the (110) rutile MgF2 surface (13.1 Å thick film) was studied in AM05, where its E_vac − E_VBM equals 8.57 eV.
Within SG4, an ultrathin sheet of ordered GeS0.5Te0.5 [Pmc21] (2-layer slab) (remark: doubtful) is found to have an E_vac − E_VBM of 4.27 eV.
The (010) surface of In2AlP3 [Cmc21] (10.5 Å film) was studied in DFT-PBEsol, where its E_vac − E_VBM equals 5.12 eV.
the (100) Rb2PdSe2 surface [Immm] (7.6 Å thick film) was studied in revTPSS, where its E_vac − E_VBM equals 2.77 eV.
Within HISS, the (100) Cs2RbMnO4 surface [Imm2] (9.4 Å thick film) is found to have an E_vac − E_VBM of 5.24 eV.
An ultrathin sheet of BiTe2 [C2/m] (3-layer slab) was studied in optB86b-vdW, where its E_vac − E_VBM equals 4.61 eV.
An ultrathin sheet of SbGaSe2Te was studied in TASK (remark: doubtful), where its E_vac − E_VBM equals 5.64 eV.
The (11-20) surface of Na4CdAs2 [R-3m] (7.7 Å film) was studied in DFT-r2SCAN, where its E_vac − E_VBM equals 3.69 eV.
Within DFT-PBEsol, the (010) BeCdSe2 surface [Pmc21] (7.0 Å thick film) is found to have an E_vac − E_VBM of 5.54 eV.
Within rVV10, a sheet of MgI2 [P3m1] (4 layers) is found to have an E_vac − E_VBM of 6.44 eV.
An ultrathin sheet of CuF3 was studied in MS1, where its E_vac − E_VBM equals 9.96 eV.
Within HSEsol, the (100) ordered Mg0.2Zn0.8S0.8Se0.2 surface [Imm2] (3.9 Å thick film) is found to have an E_vac − E_VBM of 6.64 eV.
Within DFT-HSE06, the (100) ordered In0.5Ga0.5S0.5Se0.5 surface [Pmn21] (3.9 Å thick film) is found to have an E_vac − E_VBM of 6.00 eV.
The (100) surface of NaAg2Cl3 [I4/mmm] (7.8 Å film) was studied in MS1, where its E_vac − E_VBM equals 5.49 eV.
the (010) Rb2AgNbS4 surface [Fddd] (10.1 Å thick film) was studied in rev-vdW-DF2, where its E_vac − E_VBM equals 4.97 eV.
Within DFT-r2SCAN, the (110) Cs2RbFeF6 surface [Fm-3m] (6.5 Å thick film) is found to have an E_vac − E_VBM of 5.65 eV.